DFT results

formula; space group; method; calculated band gap [eV]
MoRe₃Al₂B₄; Amm2; DFT-r2SCAN; 0.00